DFT results

Crystal & Space group & Case & Functional & Remark & Result \\
\hline
AuCHf$_{2}$ & Pmmn & - & r²SCAN & - & magnetic moment 0.0 μ_B/atom \\
Co$_{4}$GeP$_{3}$ & P2$_{1}$/m & - & r²SCAN & - & V/N 12 Å^3/atom \\
CaCuGe$_{3}$ (110) surface & Pm$\bar{3}$n & a different cut & r²SCAN & perhaps lowered by a distortion & E$_{surf}$ 0.5 J/m2 \\
MoNb$_{4}$O$_{13}$ & Pm & - & r²SCAN & - & rigidity modulus 56 GPa; Young's modulus 149 GPa \\
Ti2Al3 & C2/m & (201) surface & PBEsol & - & E$_{surf}$ 1.7 J/m2 \\
BiMg$_{3}$Rh$_{3}$ (11$\bar{2}$0) surface & R$\bar{3}$m & - & RPA, on RPBE's structures & - & CO adsorption energy (RPA) -1.66 eV \\
AuBr$_{28}$C$_{15}$Hf$_{30}$SbTe (001) surface & Cm & - & the study of adsorption in HSE06 (starting from r2SCAN's structures) & - & energy of hydrogen adsorption with the Heyd–Scuseria–Ernzerhof (HSE06) functional -0.57 eV; HSE06 adsorption energy of OH 0.15 eV; HSE06 adsorption energy difference E$_{ads}$(H) − E$_{ads}$(OH) -0.71 eV \\
CoAlTe & C2/m & - & r2SCAN+rVV10 & - & maximum local magnetic moment 1.81 Bohr magnetons; magnetization 0.00 T; energy of the lowest non-ferromagnetic order relative to the ferromagnetic state -9 meV per magnetic atom \\
delafossite CuGaO$_{2}$ & - & hydrogen in an interstitial position ($\mathrm{H_{i}}$) & the study of a defect (r2SCAN, against HSE06's band edges) & - & defect formation energy E$_{f}$ (E$_{F}$ at midgap, most favorable chemical potentials) 1.73 eV \\
Mg$_{2}$N$_{3}$P (010) surface & Cc & - & RPBE & - & energy of hydrogen adsorption with the revised Perdew–Burke–Ernzerhof (RPBE) functional -0.22 eV \\
Au$_{9}$Ga$_{24}$La$_{4}$ (001) surface & C2/m & - & PBEsol & - & WF 4.4 eV \\
La$_{3}$MnSi$_{5}$ & Fdd2 & - & r²SCAN & - & V/N 22 Å^3/atom \\